First-principles data

crystal & system & functional & remark & Si-29 contact hyperfine constant [MHz] & ²⁹Si dipolar hyperfine coupling T (A∥ = a_iso + 2T) [MHz] \\
\hline
4H-carborundum & Ru_i center, 4H polytype, charge +1, spin 1/2, about Cs symmetry, nucleus: Si with 4 C at 1.84 to 1.88 Å, 4.01 Å from the atom with the most spin & PBEsol on HSE06 geometries & the isotropic part lacks core polarization & -53.2 & -5.23 \\